First-principles data

Sn_Ge (next to 6 Ni and 3 Pd) in trigonal GeNiPd (space group P31m, trigonal) (sublattice concentration 1/9) was studied in HSE06, where its average DOS within approximately ±0.4 eV of the Fermi level equals 0.212 states/eV per atom.
Within r²SCAN, a neutral N vacancy (next to 2 Hf and 4 Ti) in HfTi4C2N3 (space group C2/m) (30-atom cell) is found to have an average DOS within approximately ±0.4 eV of the Fermi level of 0.315 states/eV per atom.
hexagonal Al₅Mo (space group P6₃22, hexagonal) was studied in v2-sregTM, where its average DOS within approximately ±0.4 eV of the Fermi level equals 0.189 states/eV per atom.
tetragonal Al₃Ba₂In₅ (space group P4̄m2, tetragonal) was studied in r2SCAN+SOC, where its average DOS within approximately ±0.4 eV of the Fermi level equals 0.259 states/eV per atom.
tetragonal Ir₃Pt (space group P4/mmm, tetragonal) was studied in LDA, where its average DOS within approximately ±0.4 eV of the Fermi level equals 1.068 states/eV per atom.
Lu_W in D019 Ir₃W (sublattice concentration 1/6) was studied in HSE06, where its average DOS within approximately ±0.4 eV of the Fermi level equals 0.351 states/eV per atom.
Vac_Zn⁰ (next to 3 Zn) in orthorhombic PtY₂Zn₃ (space group Pmm2, orthorhombic) (supercell of 24 atoms) was studied in HSE06, where its average DOS within approximately ±0.4 eV of the Fermi level equals 0.560 states/eV per atom.
tetragonal Ba₂Ga₃InMg₄ (space group P4̄m2, tetragonal) was studied in HSE12s, where its average DOS within approximately ±0.4 eV of the Fermi level equals 0.549 states/eV per atom.
Within PBEsol, cubic Cu₃PS₄ (space group P4̄3m, cubic) is found to have an average DOS within approximately ±0.4 eV of the Fermi level of 0.234 states/eV per atom.
Within PBEsol, Co_Fe in tetragonal FeGa₅ (space group I4/mcm, tetragonal) (sublattice concentration 1/8) is found to have an average DOS within approximately ±0.4 eV of the Fermi level of 0.598 states/eV per atom, a spin polarisation near the Fermi level of -16.50 % and a largest on-site spin moment of 0.610 μ_B.
A neutral H interstitial in Ti5Ge3 (space group Fmmm) (32-atom cell) was studied in MS-PBEl, where its average DOS within approximately ±0.4 eV of the Fermi level equals 0.947 states/eV per atom.
Within HSE06, hexagonal CaZn₂ (space group P6₃/mmc, hexagonal) is found to have an average DOS within approximately ±0.4 eV of the Fermi level of 0.368 states/eV per atom.
monoclinic CGe₂Si₆Sn₃ (space group C2, monoclinic) was studied in WC, where its average DOS within approximately ±0.4 eV of the Fermi level equals 0.103 states/eV per atom.
Hᵢ⁰ in rhombohedral C₄MoNbTi₆ (space group R3m, rhombohedral) (supercell of 24 atoms) was studied in HSE06, where its average DOS within approximately ±0.4 eV of the Fermi level equals 0.484 states/eV per atom.
In_Sc in tetragonal S₄ScY₄ (space group I4/m, tetragonal) (sublattice concentration 1/4) was studied in BEEF-vdW, where its average DOS within approximately ±0.4 eV of the Fermi level equals 0.544 states/eV per atom.
Within LDA, a neutral Mn-on-Al antisite (next to 9 Al and 2 Co) in MnCoAl12 (space group Amm2) (42-atom cell) is found to have an average DOS within approximately ±0.4 eV of the Fermi level of 0.351 states/eV per atom, a spin polarisation near the Fermi level of -8.61 %, a M_tot per cell of 3.373 μ_B and a largest on-site spin moment of 3.393 μ_B.